First-principles data

Within rVV10, monoclinic Ce-Pd-Al-In compound CePd₂Al₃In₅ in Cm, No. 8 (remark: doubtful: it includes the strain energy of another functional's geometry) is found to have an E_mix (ref. CePd₂Al₈ and CePd₂In₈, both C2/m) of 47.78 meV atom⁻¹.